First-principles data

| Compound | Symmetry | Case | Method | Remark | Result |
|---|---|---|---|---|---|
| rutile germanium(IV) oxide | - | Zn dopant on a Ge site, charge -1, spin 1/2, about D2h symmetry, nucleus: O with 2 Ge at 1.80 Å and 1 Zn at 2.02 Å, 2.02 Å from the atom with the most spin, mean of 2 alike | PBEsol on HSE06 geometries | not a gapped ground state in this method | ¹⁷O isotropic hyperfine coupling constant 2.96 MHz; uniaxial hyperfine constant b of the oxygen-17 nucleus (A∥ = a + 2b) -0.83 MHz; oxygen-17 quadrupole coupling constant (QCC) 6.75 MHz; spin-up minus spin-down electron count in the atom's Voronoi cell 0.004 electrons |
| Q³ α-cristobalite SiO2(101) surface (4.9 SiOH nm⁻²) | - | band of the C-C stretch of CH bonded to two C and Hf (the higher in wavenumber of 2 such; 2 modes per cell) at the reacting site before the step O-Hf(C5H5)(OH)2* + H2O → O-Hf(OH)3* + CpH (earlier: HfCp(NMe2)3 binds at O-H and loses NMe2 as HNMe2, then H2O replaces the grafted group's NMe2 with OH, releasing HNMe2 (twice)), slab model with a cell area of 1.6 nm² | r²SCAN+rVV10 | not checked against measurements | absolute IR intensity A per cell (E-field perpendicular to the surface) 0.0 km/mol |
| the reaction CH3* → CH2* + H* on Al/Co-terminated CoAl(110) precovered with 7.7 CH3 per nm² | - | 0.91 nm² cell | rev-vdW-DF2 | this method missed its lab check on clean surfaces' barriers | activation barrier for the back reaction starting from separately adsorbed products 0.34 eV; transition-state energy relative to that on the clean surface, both referenced to the gas phase 1.12 eV |
| gold dialuminide | Fm-3m | osmium impurity atoms dissolved, chemical-potential range limited by precipitation of the pure elements or by vacancies forming spontaneously, without other compounds as competing phases | optB86b-vdW on r²SCAN geometries | the same calculation in r2SCAN missed its lab check | equilibrium activation energy for diffusion by the Al vacancy mechanism, relative to its most stable site (Au-rich limit) 3.55 eV; equilibrium activation energy Q for diffusion via Al vacancies in the Al-rich limit, measured from its lowest-energy site 6.19 eV |
| columbium carbide | Fm-3m | interstitial Pd diffusion | RPBE on r²SCAN geometries | not checked against measurements; the ideal crystal is unstable in this method | 3D migration barrier 2.68 eV; dissolution energy of Pd at the rate-limiting saddle point (reference: bulk palladium) 9.45 eV; true interstitial energy above the ground-state configuration on a host lattice site 0.80 eV; diffusion barrier between interstitial sites, excluding paths that rest on a host atom's site 1.87 eV |
| otherwise adsorbate-free InSb(110) surface | - | reaction AsH3(g) + Cl* → AsH2* + HCl(g) (exchange with a surface group; the molecule's H atom bonds to the surface group's Cl atom, and the rest of the molecule stays on the surface) at a surface In atom, neighbouring Sb site occupied by H, cell area 1.80 nm² | ωB97M-V//r²SCAN+rVV10 | not checked against measurements; a higher saddle may lie on the way; the barrier may be largely the molecule's release from another site | surface reaction barrier from the adsorbed reactant, E_act 2.23 eV; relative energy of the transition state (zero = separated reactants) 1.51 eV; reverse activation barrier measured from the adsorbed final state 1.19 eV |
| c-boron monoarsenide | - | Ti interstitial, charge state +1, 3 unpaired electrons, free-carrier scattering neglected | r²SCAN + T-matrix and Boltzmann transport | this method missed its lab check on dopants that give free carriers; leaves out scattering by the defect's spin or reorientation | κ_lat(300 K) at a defect concentration of 1×10¹⁷ cm⁻³ 1400 W/m·K; lattice component of the thermal conductivity at 300 K with 1 × 10¹⁸ defects per cm³ 1050 W/m·K; lattice thermal conductivity at 300 K for a defect concentration of 1 × 10¹⁹ cm⁻³ 395 W/m·K; κ_latt(300 K) at a defect concentration of 1×10²⁰ cm⁻³ 128 W/m·K; lattice thermal conductivity at 300 K for a defect concentration of 1 × 10²¹ cm⁻³ 54.0 W/m·K |
| Ge(100)-2×1 surface saturated with H–Ge–Ge–OH dimers, all oriented the same way within a row | - | O atom (bonded to 2 Ge of the surface) of reacted N2O (split into N2 (with no bond to the surface) and O (on Ge)), areal coverage of 0.78 per square nanometer | r²SCAN ΔSCF on r²SCAN+rVV10 geometries | other products may be lower | E_B(O 1s) (adsorbate-free surface E_vac = 0, calibrated to one experimental line) 534.88 eV |
| an Al vacancy near the interface of pseudomorphic Al0.5Ga0.5N on GaN(0001) | - | 3.5 Å into the Al0.5Ga0.5N from interface 2, the N face, (000-1), of GaN against Al0.5Ga0.5N, at a site bonded to 4 N | HSE06 | one site in one model; a broken-symmetry spin state | net spin moment, q = +1 0.00 μ_B; R_min(N-N) across the vacancy (charge +1) 3.54 Å; peak single-atom spin from Hirshfeld population analysis, on N, in the +1 charge state 0.76 μ_B |
| otherwise H-passivated 3C-SiC(001)-2×1 | - | reaction SiH2(g) + CH3* → CH2(SiH3)* (insertion in a surface bond) at a surface Si atom, neighbouring Si site occupied by H, cell area 1.52 nm² | transition-state theory on ωB97M-V//r²SCAN+rVV10 | not checked against measurements; a structure isn't fully relaxed | log10 of the number of barrier crossings per second per free site from the gas at 1 Torr, 1100 °C 0.3; log10 of the number of barrier crossings per second per free site from the gas at 1 Torr, 1350 °C 0.7; log10 of the number of barrier crossings per second per free site from the gas at 1 Torr, 1600 °C 1.1 |
| bare rutile TiO2(110) | - | ordered monolayer of the phosphonic acid C12H24F3O3P (R-PO(OH)2 → RPO3H* + H*, R = 12,12,12-trifluorododecyl, H* on a surface anion) | BEEF-vdW on rev-vdW-DF2 geometries | not checked against measurements; sensitive to the slab's thickness; a small difference, which magnifies errors; at one density or more, protons moved, so the layer isn't quite the equation's product | grafting energy per additional molecule between grafting densities of 2.61 and 3.49 nm⁻² (negative = favourable) -1.8 eV |
| amorphous indium gallium zinc oxide with an atomic ratio of In:Ga:Zn = 5:1:6 | - | Zn atom (bonded to 4 O at 1.97 to 2.02 Å), quenched structure 6, no defects | HSE06 on r²SCAN geometries | such values missed their lab check; a learned potential made the glass | ⁶⁷Zn C_Q 29.5 MHz |
| polar orthorhombic (Pca21) Hf0.5Zr0.5O2 with Mg on 6.25% of the cation sites and compensating vacancies on 3.12% of the O sites | - | clamped to the polar phase's (001) plane at -2% biaxial strain, in its own lowest orientation, one quasi-random Hf15Zr15Mg2O62 cell | LDA | not checked against measurements | relative energy (polar Pca2_1 film = 0) -24.9 meV per formula unit |
| unsupported monolayer graphene | - | one impact of a neutral 25 eV F atom, incident along the normal, aimed at a point 0.1 Å from the highest C atom, on a line that passes 0.10 Å from C at the top and 1.36 Å from C at the top, slab at 0 K, depths below the host's highest atom, negative above it | r²SCAN molecular dynamics | one trajectory, not a mean | potential energy change at 0.6 fs -1.30 eV; potential energy change at 4.4 fs -1.57 eV; potential energy change at 8.2 fs -1.25 eV; potential energy change at 12.7 fs 9.37 eV; potential energy change at 13.9 fs 14.19 eV; potential energy change at 34.8 fs 15.52 eV |
| V_O+H complex in a-InSiO with In:Si = 14:1 | - | mean over 3 sites with 3 In around the site, Fermi level at the conduction band minimum, against ½O2 and ½H2 | HSE06 | a learned potential made the glass; not checked against measurements; some of its traps are shallow in r2SCAN, and may ionise in a larger cell; at some sites another trap is over 1 eV lower | formation energy in charge state -1 4.24 eV |
| monoclinic hafnium(IV) oxide | - | Sc dopant on a Hf site adjacent to a vacant O site, most stable geometry for each charge state | DD-r²SCAN | the supercell may bias an open shell's anisotropy; not checked against measurements | lowest principal value of the force dipole tensor at defect charge q = 0 (positive when it dilates the crystal) -4.1 eV; middle principal value of the elastic dipole tensor P_ij at q = 0 (positive = expands the crystal) -1.7 eV; P_1 in the 0 charge state (elastic dipole principal values ordered P_1 ≥ P_2 ≥ P_3, positive for dilatation of the crystal) -0.2 eV |
| Y2O3 with an amorphous structure | - | reaction Y-O + HBr → Y-Br + H-O of one molecule with one Y-O bond, for one 2.2 Å bond chosen for a low-energy transition state, attacked Y bonded to 6 O, leaving O bonded to 4 Y at 92°, 113° and 136° to that bond | PBE0-D3(BJ) on r²SCAN+rVV10 geometries | a learned potential made the glass | calculated electronic gap of the cell at k = 0 before the gas molecule enters 5.98 eV |
| aqueous-phase attack of the H2PO4⁻ ion that cleaves the Si–N bond of Si(NHSiH3)F2-NHSiH3 (a cluster representing silicon nitride) | - | extra explicit waters: 3, etchant: 1 M, mechanism: associative | ωB97M-V/C-PCM//B3LYP-D4 | this method missed its lab check; ωB97M-V's Si-N barriers are far below those from measured etch rates | Gibbs free energy of activation ΔG‡ at 25 °C for the greatest climb from the reactants or any previously reached minimum 34.4 kJ/mol; log10 k (Eyring, per bond, k in s⁻¹, 25 °C, 1 M etchant) 6.8 |
| non-crystalline In-Zn oxide of metal composition In:Zn = 5:1 | - | In atom (neighbours O at 2.10, 2.16, 2.16, 2.21, 2.22 and 2.35 Å; nearest metal In at 2.95 Å; 2.31 Å from the defect) at an O vacancy (charge +2; the missing O was bonded to 4 In; nearest metals In at 2.3 Å, In at 2.7 Å, In at 2.7 Å, In at 2.9 Å and In at 3.5 Å) | r²SCAN | not checked against measurements; a learned potential made the glass; includes a lasting rearrangement of the glass; without the cell's charged background, about 0.2 eV higher per unit of positive charge; with the core hole its sign may differ | initial-state ΔBE(In 1s) vs. the In mean in the defect-free film 0.03 eV; initial-state ΔBE(In 1s) vs. the same atom without the defect -0.54 eV |
| orthorhombic diantimony trisulfide | - | Nb dopant on a Sb site, Wyckoff position 4c, coordinated by 5 S at an average distance of 2.70 Å | r²SCAN+rVV10 with HSE06 band edges | less sure for a partly filled d or f shell; a charge may not be stable; the carriers may be the host's own | (2-/4-) thermodynamic transition level above the valence band edge 1.57 eV; (2-/4-) thermodynamic transition level below the conduction band edge 0.26 eV |
| diffusive transport of carbon along the Σ3[1-10](112) symmetric tilt GB in copper (fcc) | - | - | RPBE | the same calculation in r2SCAN missed its lab check | segregation energy, E_seg, with respect to the most stable bulk site in Cu (negative for attraction) -0.40 eV |
| gaseous La(allyl)3 | - | name: tris(allyl)lanthanum | ωB97X-D3(BJ) | - | stockholder (Hirshfeld) charge on La 0.65 e; Hirshfeld charge on each allyl ligand -0.21 e |
| zincblende SiGe | F-43m | Au dopant on a Si site, an ordered alloy, charge 0, spin 1/2, about Cs symmetry, nucleus: Si with 4 Ge at 2.38 to 2.41 Å, 2.38 Å from the atom with the most spin, mean of 2 alike | HSE06 | not the lowest state that a search found; the ground state is unsure; sensitive to the k-mesh; the isotropic part lacks core polarization | ²⁹Si A-tensor principal component of least magnitude -6.70 MHz; ²⁹Si hyperfine parameter A_2 (principal values ordered by magnitude) -8.01 MHz; ²⁹Si principal hyperfine coupling constant of largest magnitude -20.5 MHz |
| cleavage of Si-O in Si(CF3)(OH)2-OSiH3 by H3PO4 in water, Si(CF3)(OH)2-OSiH3 being a cluster model of either a low-k film or a silane monolayer | - | extra explicit waters: 3, etchant: 1 M, mechanism: associative | ωB97M-V/C-PCM//B3LYP-D4 | this method missed its lab check; in ωB97M-V/SMD it lies below a neighboring minimum, so is no barrier from that side | ΔG of TS2 vs. separated reactants (H transfer, 25 °C) 44.1 kJ/mol |
| antiparallel ZnCl2 bilayer (CdI2 structure type) for the AbC AcB-to-AbC BaC sliding transition | - | stacking notation starts at the bottom, capitals mark anions | LDA | the same calculation in r2SCAN+rVV10 missed its lab check | FK-model width of a shear domain boundary 3.53 nm |
| subsurface interstitial H under the Si/Ti-terminated C54-TiSi2(131) surface | - | axes a < b < c, the most weakly bound atom of an adsorbed layer of 9.5 H atoms/nm² (7 per cell), with the others left on the surface, most stable site 2.15 to 4.3 Å deep | rev-vdW-DF2 | - | lowest of the three H normal-mode frequencies in a rigid host 614 cm⁻¹; ν_mid(H) (middle of 3 modes, fixed host) 1059 cm⁻¹; highest of three vibrational eigenfrequencies with only the H atom free to move 1429 cm⁻¹ |
| HfSiO4 | I41/amd | B on Si's site next to N on O's site, charge +3, spin 1/2, about C1 symmetry, nucleus: N with 1 O at 1.17 Å, part of the defect and with the most spin | r²SCAN on HSE06 geometries | in a test radical the isotropic part was over 25% off the all-electron value | isotropic hyperfine parameter A_iso of ¹⁴N 36.1 MHz; ¹⁴N anisotropic hyperfine constant b (A∥ = a + 2b) 43.0 MHz |
| a shorted capacitor of wurtzite Al0.67Sc0.33N (0001) between Ti-ended TiN(111) electrodes | - | 8 cation planes thick, ordered alloy with zigzag chains of the rarer cation, rock-salt TiN strained to fit the film, abrupt single-domain model, with Mo in place of the metal of the electrode's first plane at its top interface, polarized away from the top interface | r²SCAN+rVV10 | not checked against measurements | bulk-averaged out-of-plane polar cation–anion offset Δz_bulk 0.50 Å |
| hydroxylated monoclinic ZrO2(-111), with 4.5 bridging OH per nm² | - | surface Zr atom (bonded to 6 O; 1.8 Å below the adsorbate-free surface's top heavy atom) beside intact adsorbed Ta(NMe2)5, coverage 0.75 per nm² | HSE06 ΔSCF on r²SCAN+rVV10 geometries | its lab check passed, but had no case like this; at best metastable, as a reacted form is lower; a bond of the surface opens; less sure, as electrons probably drifted into a level that the hole pulls down; less sure for a transition metal in a compound | Zr 3d5/2 CLS relative to the substrate component 0.05 eV |
| reaction Ru(cod)(CO)3* → Ru(cyclo[CCH2CH2CHCHCH2CH2CH])(CO)3* + H* on Ru(0001) precovered with 7.5 CO per nm² | - | 1.59 nm² cell, cod: 1,5-cyclooctadiene | harmonic transition-state theory on r²SCAN+rVV10//rev-vdW-DF2 | the same calculation in rev-vdW-DF2 missed its lab check on clean surfaces' barriers; a ligand is bound by another atom than usual; may be too fast, as any rise to the separated fragments isn't counted | decadic logarithm of the forward rate coefficient in s⁻¹ at 200 °C 8.4; decadic logarithm of the forward rate coefficient in s⁻¹ at 300 °C 9.1; decadic logarithm of the forward rate coefficient in s⁻¹ at 400 °C 9.6 |
| a shorted capacitor of polar (Pca21) Hf0.5Zr0.5O2 (001) between Ta-ended TaN(111) electrodes | - | 8 cation planes thick, ordered alloy, rock-salt TaN strained to fit the film, abrupt single-domain model, polarization counted from cubic fluorite, with 1 O added for each outermost cation at its top interface, polarized toward the top interface | LDA on r²SCAN+rVV10 geometries | not checked against measurements; an electrode reconstructed | out-of-plane electric field E_z inside the film (negative if antiparallel to P) -1.0 MV/cm |
| gallium mononitride | - | Ta interstitial, total spin moment of 1 μB in the +2 charge state and 0 μB in the +1 charge state, with a metastable structure in the +2 charge state | HSE06 | the same atoms are lower as another defect; other motions may carry the capture; such barriers missed their lab check, and real ones can be far lower | non-radiative hole-capture barrier by Marcus theory, starting from charge state +1 0.44 eV |